{"compound": "pristine TiN(100)", "system": "ordered monolayer of the alcohol C8H18O (R-OH → RO* + ½ H2, R = octyl), 3.74 molecules per nm², 1 per cell", "method": "rev-vdW-DF2", "tail gauche bond count [per cell]": 0, "average number of bonds to the surface [per molecule]": 1, "d(O_mol–Ti_surf) [Å]": 1.84}
{"compound": "pristine MgO(100)", "system": "ordered monolayer of the amine C4H11N (R-NH2 → RNH2*, R = butyl), 3.79 molecules per nm², 1 per cell", "method": "rev-vdW-DF2", "tail gauche bond count [per cell]": 0, "average number of bonds to the surface [per molecule]": 1, "d(N_mol–Mg_surf) [Å]": 2.29}
{"compound": "pristine GaN(10-10)", "system": "ordered monolayer of the sulfonic acid C8H18O3S (R-SO3H → RSO3* + H*, R = octyl, H* on a surface anion), 3.04 molecules per nm², 1 per cell", "method": "rev-vdW-DF2", "tail gauche bond count [per cell]": 0, "average number of bonds to the surface [per molecule]": 2, "average adsorbate–substrate bond length d(O–Ga) [Å]": 2.00}
{"compound": "bare tetragonal SrTiO3(001), TiO2-ended", "system": "ordered monolayer of the carboxylic acid C11H5F17O2 (R-COOH → RCOO* + H*, R = 1H,1H,2H,2H-perfluorodecyl, H* on a surface anion), 3.3 molecules per nm², 1 per cell", "method": "rev-vdW-DF2", "tail gauche bond count [per cell]": 0, "average number of bonds to the surface [per molecule]": 2, "average adsorbate–substrate bond length d(O–Ti) [Å]": 2.05}